Simulation summary

* monoclinic Ga2O3, Vac_Ga–H_i center, on the Ga site with 4 O neighbours at a mean 1.84 Å, net spin 2 μB at charge +2 and 1 μB at charge +1: DD-r²SCAN (remark: the same atoms are lower as another defect; the carrier changes its orbital on the way; one vibration describes it poorly; the host also self-traps holes; such barriers missed their lab check, and real ones can be far lower) ΔE_b for h⁺ capture (Marcus), initial charge state +1 0.02 eV
* CH3OH* → CH3O* + H* on Mo(321) precovered with 2.7 CH2CHCH2/nm², 1.11 nm² cell: rev-vdW-DF2 (remark: this method missed its lab check on clean surfaces' barriers; any barrier to entering the layer is left out) TS energy vs. gas-phase reactant -0.56 eV
* B4C (space group Cm), Se_C, on the 2a site with 6 B neighbours at a mean 1.74 Å: r²SCAN with HSE06 band edges (remark: a further charge may be stable) highest stable charge state 2 e, lowest stable net charge -2 e
* stepped Si(001)-(2×1) (rebonded SB steps, otherwise clean), reaction Br* + H* → HBr(g) (recombinative desorption) at the two atoms of the upper terrace's last dimer (Ge-Br and Ge-H), 4.73 nm² cell: rev-vdW-DF2//r²SCAN+rVV10 (remark: not checked against measurements; a structure isn't fully relaxed; the steps were kept buckled, though a level form with spins is lower in some methods) reaction energy to the separated products 1.78 eV
* hydroxylated monoclinic HfO2 (-111) with terminal OH, bridging OH and H2O densities of 2.3, 2.3 and 2.3 nm⁻² respectively, reaction O-H* + ZrCp(NMe2)3 → O-Zr(C5H5)(NMe2)2* + HNMe2 (first ligand exchange), 1.31 nm² cell: r²SCAN+rVV10 (remark: not checked against measurements; includes a rearrangement after desorption) desorption energy of the volatile product -0.35 eV
* MgZnO2 in space group Pmc2₁ with 3.12% Hf substitution on the Mg sublattice, 6.6×10²⁰ cm⁻³, ordered alloy, periodic array of neutral dopants, at the undoped r2SCAN lattice, no spin-orbit coupling: LAK on r²SCAN geometries (remark: not checked against measurements) relative band velocity at E_F (doped/undoped, with the dopant-array band-folding correction) 1, Fermi-surface spectral weight of the unfolded band 95 %, projection of the band onto Hf atoms at the Fermi surface 1.1 %, projection of the pristine host band onto the atom the dopant replaces, at the Fermi surface 0.3 %
* gas-phase transition state for the protolysis SiH3N(CH3)2 + CH3CH2OH → SiH2(N(CH3)2)(OCH2CH3) + H2, singlet path: ωB97X-D3(BJ) H–H distance of the bond being formed 1.14 Å, forming H···H Mayer bond order 0.37
* hexagonal La2O3, Y_La–H_i center, charge 0, spin 1/2, about Cs symmetry, nucleus: O with 4 La at 2.36 to 2.44 Å and 1 H at 2.45 Å, 2.45 Å from the atom with the most spin, mean of 2 alike: PBEsol on HSE06 geometries (remark: this charge is never the stable one) isotropic ¹⁷O hyperfine constant A_iso -7.81 MHz, uniaxial hyperfine constant b of the oxygen-17 nucleus (A∥ = a + 2b) -10.7 MHz, electric quadrupole interaction constant eQV_zz/h of O-17 -0.52 MHz, site spin magnetisation (Voronoi-cell integration) 0.066 electrons
* the aqueous cleavage of the Ge-Ge bond of Ge(GeH3)(OH)2-GeH3 (a cluster model of germanium) by water, 2 further explicit waters, in pure water, direct path with no adduct: LC-ωPBE-D3(BJ)/SMD//B3LYP-D4 (remark: this method missed its lab check; the change with temperature is unreliable; ωB97M-V's barriers for Ge and SiGe are far above those from measured etch rates) lg(k/s⁻¹) per bond from Eyring theory in pure H2O at 80 °C -12.7, lg(k/s⁻¹) per bond from Eyring theory in pure H2O at 160 °C -9.7
* WO3 (tungsten oxide) (space group P21/c), Cd_W: DFT-HSE06 (remark: a charge may not be stable; the host's gap is unsure) (3+/2+) charge transition level above the VBM 0.89 eV, (3+/2+) charge transition level below the CBM 2.28 eV, (2+/+) charge transition level above the VBM 1.35 eV, (2+/+) charge transition level below the CBM 1.81 eV, (+/0) charge transition level above the VBM 1.44 eV, (+/0) charge transition level below the CBM 1.72 eV
* adsorbate-free Sc2O3(111) (bixbyite), reaction Sc(CF3COO)2* + CF3COOH(g) → Sc(CF3COO)3* + H* (on O) at a top Sc atom (originally bonded to 5 O), 1.67 nm² cell: HSE06-D3(BJ)//r²SCAN+rVV10 (remark: not checked against measurements; a state may be metastable) ΔE_uptake of the ligand -2.21 eV
* theta-Al2O3 (space group C2/m), Hf_Al–N_O center, charge -1, spin 1/2, on the Al site with 6 O at a mean 1.93 Å and the O site with 4 Al at a mean 1.93 Å, about Cs symmetry, nucleus: O with 3 Al at 1.77 to 1.86 Å, 3.4 Å from the atom with the most spin: r²SCAN on HSE06 geometries (remark: in a test radical the isotropic part was over 25% off the all-electron value) isotropic ¹⁷O hyperfine constant A_iso -37.3 MHz, uniaxial hyperfine constant b of the oxygen-17 nucleus (A∥ = a + 2b) -3.81 MHz
* Ta2C (tantalum carbide) (space group P-3m1), Be diffusion by exchange with a vacancy, on Ta's site, paired with a vacancy of Ta: DFT-r2SCAN local magnetic moment on Be in the most stable configuration 0 μB, ΔV_rel (ground state) -5.2 Å³, shortest Be–C interatomic distance in the most stable configuration 1.87 Å
* Zr substituting for Rh at the Σ3 (111)[1-10] symmetric tilt grain boundary in CsCl-type RhAl, substituting on the most open Rh site, one solute atom per 0.61 nm²: DFT-r2SCAN (remark: not checked against measurements) E_seg relative to a substitutional site in bulk RhAl (negative if bound) -2.45 eV
* amorphous In-Ga oxide (In:Ga = 2:1), O atom (bonded to 1 In and 2 Ga; to 2 In and 2 Ga without the defect; 1.74 Å from the defect) at interstitial H (charge -1; as a hydroxyl; nearest metals In at 2.4 Å, Ga at 2.4 Å, In at 2.6 Å, In at 2.6 Å and In at 3.1 Å): DFT-r2SCAN (remark: not checked against measurements; a learned potential made the glass; metals trap two of the electrons, and in HSE06 such forms are almost never as stable as charge +1; includes a lasting rearrangement of the glass; without the cell's charged background, about 0.2 eV higher per unit of positive charge; with the core hole its sign may differ) initial-state O 1s core-level binding energy shift relative to the O average in the defect-free film 0.38 eV, initial-state ΔBE(O 1s) vs. the same atom without the defect -0.03 eV
* Re/1T-HfS2 monolayer (single adatom): HSE06+D3(BJ)//r²SCAN+rVV10 (remark: the same calculation in r2SCAN+rVV10 missed its lab check on metal adatoms) energy change on adsorbing an isolated atom on the surface (negative if bound) -3.542 eV
* near-interface H interstitial at Al2O3 on In0.5Ga0.5As(110), 0.3 Å into the amorphous Al2O3 from interface 2, the lower (110) face of In0.5Ga0.5As against Al2O3, bonded to 1 As at charge +1, bonded to 1 As at charge -1: TASK (remark: one site in one model; one charge is only metastable; includes a wider rearrangement of the stack; the same calculation in HSE06 missed its lab check) E(0/-1) − E_V, with E_V of In0.5Ga0.5As 1.15 eV
* gas-phase ligand-exchange reaction Co(CH2CHCH2)(CO)3 + AlI3 → CoI(CO)3 + Al(CH2CHCH2)I2: PW6B95-D3(BJ)//ωB97X-D3(BJ) (remark: not checked against measurements) Δ_rH(298 K) 22.5 kJ/mol
* cubic In2O3, Ag_In, charge +1, spin 1/2, on the In site with 6 O at a mean 2.18 Å, about Ci symmetry, nucleus: In with 6 O at 2.12 to 2.26 Å, 3.34 Å from the atom with the most spin, mean of 2 alike: PBEsol on HSE06 geometries (remark: the isotropic part lacks core polarization) Fermi contact hyperfine parameter a of ¹¹⁵In -13.0 MHz, anisotropic ¹¹⁵In hyperfine interaction constant b (A∥ = a + 2b) 0.05 MHz
* Ge (space group Fd-3m), substitutional Au on the Ge site at a perfect screw dislocation, Burgers vector 1/2⟨110⟩, line along ⟨110⟩, core structure: glide set, reconstructed with a double period, one defect per 16.1 Å of line: HSE06 on r²SCAN geometries (remark: not checked against measurements; an electronic state is unsure) bulk defect level (-2/-3) above E_v 0.77 eV
* dicobalt hexacarbonyl tert-butylacetylene adsorbed on fluorinated rutile TiO2(110), with 5.2 terminal F and 5.2 bridging F per nm², coverage 0.65 per nm², intact: rev-vdW-DF2//r²SCAN+rVV10 (remark: not checked against measurements; its spin isn't that in which it was relaxed; the gap nearly closes, so it's sensitive to the cell and method; depends on the slab's thickness; the surface is metastable, as it has a lower form) adsorption energy, negative when adsorption is favourable -0.81 eV
* non-crystalline In–Ga–Zn oxide with [In]:[Ga]:[Zn] = 2:3:1, O atom (bonded to 3 Ga; 2.81 Å from the defect) at an O vacancy holding one H (charge +1; as H on metal; the missing O was bonded to 2 In and 2 Ga; nearest metals Ga at 1.9 Å, Ga at 2.2 Å, In at 2.4 Å, In at 2.4 Å and Zn at 3.5 Å): DFT-r2SCAN (remark: such values missed their lab check; a learned potential made the glass; the sign means little, as η is near 1) electric quadrupole coupling constant C_Q of the O-17 nucleus 4.51 MHz, quadrupolar asymmetry parameter η_Q 0.91
* non-crystalline In–Ga–Zn oxide with [In]:[Ga]:[Zn] = 4:2:3, O atom (bonded to 2 In and 1 Ga; 3.71 Å from the defect) at an O vacancy (charge 0; the missing O was bonded to 1 In, 1 Ga and 2 Zn; nearest metals Ga at 1.5 Å, Zn at 1.7 Å, Zn at 2.1 Å, In at 2.4 Å and Zn at 3.4 Å): LAK on r²SCAN geometries (remark: such values missed their lab check; a learned potential made the glass) electric quadrupole coupling constant C_Q of the O-17 nucleus -3.46 MHz
* SiF3-SiH2F + HO2⁻ reaction in water (Si–Si bond oxidation, silicon cluster model), 3 further explicit waters, etchant at 1 mol/L, multistep oxidation: DLPNO-CCSD(T)/CBS//B3LYP-D4 plus ωB97M-V/SMD solvation (remark: this method missed its lab check) Gibbs free energy of the product complex relative to the separated reactants at 25 °C -660.7 kJ/mol